With DFT (r2SCAN), we obtain for Ti8PtAg3 (P4/mmm) a real part of the relative permittivity at 633 nm of -1.3 and an ε_2 at 633 nm of 28.
Calculations on Al₂La₂Pd₃ (Cmcm) with DFT (r2SCAN) yield a real part of the relative permittivity at 633 nm of -1.1 and an ε_2 at 633 nm of 15.
Calculations on LaPdPtZn₂ (Imm2) with DFT (r2SCAN) yield a real part of the relative permittivity at 633 nm of -4.5 and an ε_2 at 633 nm of 14.
With DFT (r2SCAN), we obtain for ScPt12Sn3 (P4/mmm) a real part of the relative permittivity at 633 nm of 18 and an ε_2 at 633 nm of 39.